Computed values

| Crystal | Symmetry | System | Functional | E_vac − E_F [eV] |
|---|---|---|---|---|
| Zr3Ag5 | P4/mmm | (110) surface, 11.8 Å film | DFT-r2SCAN | 4.2 |